DFT results

Within GGA-PBEsol, Ca2YF7 (#15) is found to have a calculated band-gap energy of 7.17 eV. Nb6Ni16Ge7 (#225) was studied in r²SCAN, where its calculated band-gap energy equals 0.00 eV. Na5Li(O2)3 (#189) was studied in HSE, where its calculated band-gap energy equals 3.51 eV. ThTaN2 (Pnma) was studied in r²SCAN, where its calculated band-gap energy equals 0.00 eV.